Formula & Symmetry & Theory & Result \\
\hline
monoclinic Sc₆AsTe₃S₂ & C2/m & DFT-r2SCAN & quadrupole coupling size (S) 1.48 MHz; highest NQR line (S) 0.741 MHz \\
CaFe6Ge6 & Immm & DFT-r2SCAN & calculated band gap 0.00 eV \\
tetragonal YBiO₂Br₂ & P4mm & r2SCAN+rVV10 & electrons per atom (filled shells, Y 4d) 1.2; band centre from the valence band top (filled shells, Y 4d) -2.83 eV; electrons per atom (filled shells, Bi 6s) 1.8; band centre from the valence band top (filled shells, Bi 6s) -8.16 eV; electrons per atom (filled shells, Bi 6p) 1.4; band centre from the valence band top (filled shells, Bi 6p) -3.48 eV \\
rhombohedral Sr₂Zn₁₅In₂ & R3̄m & DFT-r2SCAN & mean Bader basin volume (Sr) 18.4 Å³; mean Bader basin volume (Zn) 16.8 Å³; mean Bader basin volume (In) 21.1 Å³ \\
monoclinic Y₂Zr₃Sn₄ & P2₁/c & DFT-r2SCAN & states at the Fermi level per eV per atom of its element (Y 4d) 0.78; states at the Fermi level per eV per atom of its element (Zr 4d) 1.19; states at the Fermi level per eV per atom of its element (Sn 5s) 0.007; states at the Fermi level per eV per atom of its element (Sn 5p) 0.099 \\
Zr4CoGe & P4/mcc & DFT-r2SCAN & magnetisation 0.005 T; spin polarisation at Fermi level -4 % \\
UTeI & Pmmn & r2SCAN+rVV10 & field gradient Vzz (Te) 1.98 ×10²¹ V/m²; field gradient's asymmetry (Te) 0.01; field gradient Vzz (I) -10.7 ×10²¹ V/m²; field gradient's asymmetry (I) 0.29; quadrupole coupling size (I) 178 MHz; highest NQR line (I) 52.5 MHz \\
orthorhombic La₂RuRh₄B₄ & Fmmm & DFT-r2SCAN & volume 14.2 Å³ per atom \\
cubic Ta₄SiSe₈ & F4̄3m & DFT-r2SCAN & plasma frequency 1.47 eV; rms Fermi velocity 1.77 ×10⁵ m/s; resistivity times mean free path 43.4 ×10⁻¹⁶ Ω m² \\
trigonal MgZnO₂ & P3m1 & DFT-r2SCAN & hole mass (in the ab plane) 4.1 m_e; hole mass (along c) 2.8 m_e \\
YIn2GeTe4 & P2/m & r2SCAN+rVV10 & interband ε2 (3 eV) 23; interband ε2 (5 eV) 6.5 \\
VFeNiRu & Pmmm & DFT-r2SCAN & quadrupole coupling size (Ru) 72.0 MHz; highest NQR line (Ru) 21.6 MHz \\
TiNb2Pd & P4mm & DFT-r2SCAN & states at the Fermi level 0.78 per eV per atom \\
monoclinic Cs₂RbLaF₆ & P2₁/c & DFT-r2SCAN & bulk modulus 28 GPa \\
orthorhombic CCl₃F & Pbca & r2SCAN+rVV10 & field gradient Vzz (C) 1.10 ×10²¹ V/m²; field gradient's asymmetry (C) 0.06; field gradient Vzz (F) 29.4 ×10²¹ V/m²; field gradient's asymmetry (F) 0.01 \\
monoclinic Sn₄SI₆ & C2/m & r2SCAN+rVV10 shifted to the HSE06 gap & refractive index at 589 nm (at 42° from c) 3.12; refractive index at 589 nm (at 38° from a) 3.16; refractive index at 589 nm (along b) 3.34 \\